{"compound": "BaAl4O7", "space_group": "C2/c", "method": "EV93", "direction-averaged optical dielectric constant": 2.750, "long-wavelength index of refraction (isotropic average)": 1.658}
{"compound": "CaMg6In4", "space_group": "P-6m2", "system": "neutral vacancy on the Mg sublattice (11-fold site), 33-atom simulation cell", "method": "r2SCAN meta-GGA", "remark": "doubtful: the cells may differ in a second way, such as a distortion that only some of them made, so their differences needn't come from the stated change", "mean radial shift ⟨Δr⟩ of the defect's first neighbours (negative if inward) [Å]": -0.107, "largest displacement of a host atom [Å]": 0.940}